DFT-PBEsol gives K2PH2 (Cm) a magnetic moment of 0.00 μB per atom.